First-principles data

intermetallic Sr₃NiGa₃ in C2/m, No. 12; r²SCAN; elastic stiffness C44: 19.9 GPa; elastic stiffness C55: 26.0 GPa; elastic stiffness C66: 15.1 GPa; elastic stiffness C15: 2.0 GPa; elastic stiffness C25: 7.3 GPa; elastic stiffness C35: -3.8 GPa
rubidium hafnium fluoride Rb₅Hf₂F₁₃ in C2/m, No. 12; r²SCAN; ΔE_hull: 2 meV per atom; atomisation energy per atom: 5.01 eV/atom; calculated density: 4.55 g/cc; formation enthalpy with spin-orbit coupling: -3.616 eV/atom
intermetallic PtInGa in P6̄2m, No. 189; r²SCAN; imaginary part of the interband dielectric function at 0.5 eV: 171; imaginary part of the interband dielectric function at 0.75 eV: 83; imaginary part of the interband dielectric function at 1 eV: 52; imaginary part of the interband dielectric function at 1.25 eV: 34; imaginary part of the interband dielectric function at 1.5 eV: 24; imaginary part of the interband dielectric function at 2 eV: 16
intermetallic RhPt₂Sn₄ in R3̄m, No. 166; r²SCAN; DOS at the Fermi level (SOC included): 0.34 per eV per atom